First-principles data

transition-state theory on r²SCAN+rVV10 predicts that the reaction C2H3O2* + H* → AcOH at a full inhibitor layer of acetic acid (bound by AcOH + OH* → C2H3O2* + H2O; 5.4 per nm²) on amorphous Al2O3 with 7.2 OH per nm² (1.11 nm² cell) (remark: this method missed its lab check on layers' densities and losses; an unconfirmed saddle; one patch of a glass that a learned potential made; other bonds change too; the loss may only thin the layer; the slab has a lower form; with estimated vibrations) has a base-10 logarithm of the per-site net rate in s⁻¹ at 150 °C, assuming no competing reactions of -8.0, a base-10 logarithm of the per-site net rate in s⁻¹ at 250 °C, assuming no competing reactions of -3.9, a base-10 logarithm of the per-site net rate in s⁻¹ at 350 °C, assuming no competing reactions of -1.1 and a base-10 logarithm of the per-site net rate in s⁻¹ at 450 °C, assuming no competing reactions of 0.9.